ceria (CeO2), uniaxially strained by +2% along [110] / PET-OMat-S (machine-learned potential) / strain energy per atom: 2.472 meV/atom / uniaxial stress (+ tensile, − compressive): 2.849 GPa
tetragonal Si2Sn (I-4m2), ε_biax = +1.6% in the (110) plane, all other strains zero / PBEsol / strain energy per atom: 6.068 meV/atom / mean in-plane stress σ_∥ (positive = tensile): 2.413 GPa
2H-tin disulfide, +1.5% shear, axes [11-20] and [0001] / MACE-MPA-0+D3(BJ) (machine-learned potential) / strain energy per atom: 0.207 meV/atom / shear stress σ_s: 0.199 GPa
trigonal CGe11 (P3m1), +0.8% (0001) biaxial strain / PET-OMat-S (machine-learned potential) / strain energy per atom: 1.286 meV/atom / mean in-plane stress σ_∥ (positive = tensile): 1.147 GPa